First-principles data

We ran GGA-PBEsol on B_Si at the Σ5 (310)[001] STGB in diamond-cubic Si (q = 0, 1 solute atom per 0.94 nm²) (remark: not checked against measurements; a carrier is delocalized, so it depends on the cell's size) and found that its energy change on moving the solute from a substitutional site in bulk Si to the most stable segregation site is -0.11 eV.